| Compound | Symmetry | Case | Functional | Remark | Result |
|---|---|---|---|---|---|
| the reaction CH3C(CH2)(CH3)N* → CH3C(CH2)CH3* + N* on W(110) | - | - | harmonic transition-state theory on r²SCAN+rVV10//rev-vdW-DF2 | the same calculation in rev-vdW-DF2 missed its lab check on barriers | log10 of the forward rate coefficient in s⁻¹ at 200 °C 6.2; log10 of the forward rate coefficient in s⁻¹ at 300 °C 7.4; log10 of the forward rate coefficient in s⁻¹ at 400 °C 8.3; log10 of the backward rate constant in site⁻¹ s⁻¹ at 300 °C and unit coverages 1.0 |
| F_O defect in melt-quenched amorphous InGaZnO₄ (quench rate: 3 K/ps) | - | at an O site originally bonded to Zn at 1.99 Å, In at 2.03 Å, In at 2.05 Å | DFT (r2SCAN) | a learned potential made the glass; not checked against measurements; one site in one model; the ion has left its site, so it's more like an interstitial near a neutral vacancy | (+/-) defect level below the bottom of the conduction band -0.86 eV |
| gas-phase reaction Cr(nacnac)3 → Cr(nacnac)2 + nacnac | - | nacnac: N,N'-dimethyl-2,4-pentanediiminato | a collision-limit estimate on r²SCAN-D4//PBE0-D3(BJ) | not checked against measurements | upper limit of log10 k∞ (k∞ in s⁻¹) at 200 °C -10.5; upper limit of log10 k∞ (k∞ in s⁻¹) at 300 °C -4.7; upper limit of log10 k∞ (k∞ in s⁻¹) at 400 °C -0.6 |
| amorphous mixed oxide of indium, gallium and zinc in the atomic proportions 3:1:2 | - | O atom (bonded to 2 In, 1 Ga and 1 Zn; 3.91 Å from the defect) at interstitial H (charge +1; as a hydroxyl; nearest metals In at 2.6 Å, In at 2.6 Å, In at 2.7 Å, Ga at 2.8 Å and Ga at 2.9 Å) | DFT (r2SCAN) | such values missed their lab check; a learned potential made the glass | ¹⁷O quadrupolar coupling constant C_Q 2.10 MHz; quadrupolar asymmetry 0.73 |
| NiAl | Pm-3m | step along [1-11] on the (110) surface, unreconstructed, one layer high, from the vicinal (4 3 -1) surface with terraces 8.2 Å wide, for the Al atom with 12 neighbours within 2.98 Å | DFT (PBEsol) | - | z − z_bulk (z along the outward normal of the vicinal surface) 0.17 Å; average change from bulk in the lengths of bonds to neighboring atoms 1.1 % |
| the gas-phase ion-pair formation e⁻ + WCl2Br2 → WClBr2⁺ + Cl⁻ + e⁻ | - | - | r²SCAN-D4//ωB97X-D3(BJ) | not checked against measurements; a ground state's spin is unsure | reaction threshold energy from thermochemistry at 0 K 8.36 eV |
| a 3-atom Ir cluster on 4H-SiC(0001), with one H on each top Si atom | - | lowest form found, including any reaction with the surface | r²SCAN+rVV10 | this method missed its lab check; it reacts with the surface, and a lower structure may well be missing | energy gain per atom on clustering of isolated adatoms (positive if clustering is favourable) 0.83 eV; formation energy per atom relative to the bulk metal 2.00 eV; energy released per atom on forming the adsorbed cluster from free gas-phase atoms (positive if exothermic) 5.58 eV |
| (10-14) MgCl₂ | - | reaction MgH* + Cl* + H2(g) → MgH2* + HCl(g) at a top Mg atom (originally bonded to 5 Cl), 1.56 nm² cell | r²SCAN+rVV10 | not checked against measurements | reaction energy of the ligand's uptake 2.28 eV |
| the reaction Ta(HI)(NH)I2* → Ta(NH)I2* + HI* on N-terminated ε-TaN(10-11) | - | - | optB88-vdW//rev-vdW-DF2 | the same calculation in rev-vdW-DF2 missed its lab check; only an estimate, as no saddle converged | activation energy from the adsorbed reactant 0.07 eV |
| the gas-phase dissociation SiCl3(SH) → SiCl2(SH) + Cl | - | - | B2GP-PLYP-D3(BJ)//ωB97X-D3(BJ) | not checked against measurements | BDE(0 K) 4.55 eV |
| He + I system (two neutral atoms in free space) | - | lowest electronic state found, relative to the separate atoms | scalar-relativistic ωB97M-V | not checked against measurements | pair potential V(r) at r = 0.8 Å 62.89 eV; pair potential V(r) at r = 0.9 Å 40.40 eV; pair potential V(r) at r = 1 Å 26.68 eV; pair potential V(r) at r = 1.1 Å 18.15 eV; pair potential V(r) at r = 1.2 Å 12.67 eV; pair potential V(r) at r = 1.3 Å 8.998 eV |
| TaN(001)/a-SiO₂/TaN(001) (+4.0 O/nm²) | - | mean line of the regular Si atoms 3 to 5.5 Å from the metal in the amorphous SiO2 in a stack | r²SCAN ΔSCF | one small model of the interface; the oxide's binding energies are probably too high | Si 2p core-level binding energy referenced to EF and calibrated against one experimental peak 103.53 eV |
| amorphous mixed oxide of indium, gallium and zinc in the atomic proportions 5:1:3 | - | Ga atom (bonded to 4 O; 3.62 Å from the defect) at interstitial H (charge -1; as H on metal; nearest metals Zn at 1.7 Å, Zn at 1.8 Å, Zn at 1.9 Å, In at 3.3 Å and In at 3.3 Å) | DFT (r2SCAN) | such values missed their lab check; a learned potential made the glass; usually not the lowest form at this charge | ⁷¹Ga quadrupolar coupling constant C_Q -9.7 MHz; quadrupolar asymmetry 0.38 |
| substitutional N at the O site in a-InGaZnO with In:Ga:Zn = 1:1:4 | - | at an O site originally bonded to Ga at 1.84 Å, Zn at 1.99 Å, In at 2.18 Å, Zn at 2.25 Å | hybrid DFT (HSE06) | a learned potential made the glass; not checked against measurements, and a related check on crystals missed; one site in one model | energy of the oxygen vacancy filling reaction with half a molecule of N₂ (defect charge 0 unfilled and -1 filled, Fermi level at the conduction band minimum, negative if favoured) -0.15 eV; energy of the oxygen vacancy filling reaction with half a molecule of N₂ (defect charge +2 unfilled and -1 filled, Fermi level at the conduction band minimum, negative if favoured) -0.57 eV |
| non-crystalline SiO₂ with 4.1 surface OH groups per square nanometer | - | reaction [C2H2N3]* + Mo(CO)6 → [C2H2N3]Mo(CO)5* + CO at a full inhibitor layer of 1,2,4-triazole (bound by triazole + OH* → C2H2N3* + H2O; 3.4 per nm²), less one molecule per cell,, 1.45 nm² cell, gas at 10 Pa | transition-state theory on HSE06-D3(BJ)//r²SCAN+rVV10 | not checked against measurements; from a constrained structure, not a true saddle; one patch of a glass that a learned potential made; the slab has a lower form; with estimated vibrations | log10(r_net / s⁻¹) per site at 150 °C, competing reactions neglected -10.0; log10(r_net / s⁻¹) per site at 250 °C, competing reactions neglected -8.2; log10(r_net / s⁻¹) per site at 350 °C, competing reactions neglected -6.9 |
| Si DB backed by three Si atoms near the Si(001)/Al₂O₃ interface | - | 0.9 Å into the Si from interface 1, the upper (001) face of Si against Al2O3, total charge 0, reaction: Si• + H2 → Si-H + H | r²SCAN+rVV10 | one path at one site in one model; the bonds that change differ from those named; the released atom ends up bonded, not free; the same calculation in HSE06 missed its lab check | forward reaction barrier 0.95 eV; reverse barrier 1.53 eV; reaction energy ΔEr (EFS − EIS) -0.59 eV |
| gaseous CH3NC(CH3)N | - | - | ωB97M-V//ωB97X-D3(BJ) | not checked against measurements | adiabatic electron affinity (EA_a) 1.77 eV |
| O-vacancy center near the dielectric/semiconductor interface of HfO₂/SiO₂/s-Si₀.₅Ge₀.₅(001) (strained to Si) | - | 0.1 Å into the amorphous SiO2 from interface 1, the upper (001) face of Si0.5Ge0.5 against SiO2, at a site bonded to 2 Si, Fermi level at the VBM of Si0.5Ge0.5, against O2 molecules | DFT (r2SCAN) | one site in one model; not checked against measurements | formation energy of the defect with charge q = 0 4.65 eV; formation energy of the defect with charge q = -1 7.07 eV |
| tetragonal (P42/nmc) HfO2 with Cd on 6.25% of the cation sites and compensating vacancies on 3.12% of the O sites | - | stress-free, one quasi-random Hf30Cd2O62 cell | r²SCAN+rVV10 | this method missed its lab check; the tetragonal cell is distorted, and is tetragonal only on average | energy relative to the polar o-phase (Pca2_1) 5.1 meV per formula unit |
| CH2F2 adsorbed on hydroxylated α-Al2O3(0001), with 15.3 bridging OH per nm² | - | coverage 0.73 per nm², intact | HSE06-D3//r²SCAN+rVV10 | not checked against measurements | adsorption energy (negative if bound) -0.33 eV |
| electron-impact cracking of ZnHI gas to ZnH⁺ + I + 2e⁻ | - | - | CCSD(T)//ωB97X-D3(BJ) | not checked against measurements | reaction threshold energy from thermochemistry at 0 K 11.26 eV |
| wurtzite-structure Al₀.₆₇Sc₀.₃₃N with 8.33% of its cation sites occupied by Ga | - | (0001) film at -3% biaxial strain, one quasi-random Al28Sc16Ga4N48 cell, lowest unconstrained path found for polarization reversal in 48 formula units | DFT (PBEsol) | not checked against measurements | switching barrier Eb 71.2 meV per formula unit |
| ZB Al₀.₆₇Sc₀.₃₃N:Mg (Mg on 18.8% of cation sites, compensating V_N on 6.25% of N sites) | - | stress-free, one quasi-random Al23Sc16Mg9N45 cell | DFT (LDA) | not checked against measurements | lattice parameter a 4.586 Å |
| gaseous InOCl⁻ | - | doublet, anion of: chlorooxoindium | ωB97X-D3(BJ) | - | interatomic distance d(In-O) 1.952 Å; interatomic distance d(In-Cl) 2.525 Å; Cl–In–O valence angle 119 degrees |